Simulation summary

O dangling bond (backed by two Hf) with F in place of the O near the interface of amorphous HfO2 on monolayer MoS2, at a depth of 1.2 Å in amorphous HfO2 from interface 1 by HISS (remark: one site in one model; shallow levels aren't counted) => stable net charge for a Fermi energy anywhere between the band edges of the MoS2 monolayer 0.00 e
O dangling bond (backed by one Si) with added H near the interface of amorphous SiO2 on monolayer MoS2, at a depth of 0.7 Å in amorphous SiO2 from interface 2 by HISS (remark: one site in one model; shallow levels aren't counted; a lower structure may be missing) => stable net charge for a Fermi energy anywhere between the band edges of the MoS2 monolayer 0.00 e
V_N defect in the vicinity of the interface between hBN and the MoS2 monolayer, 1.8 Å into the h-BN from interface 1 by r2SCAN+rVV10 (remark: one site in one model; shallow levels aren't counted; includes a wider rearrangement of the stack) => stable net charge for a Fermi energy anywhere between the band edges of the MoS2 monolayer 1 e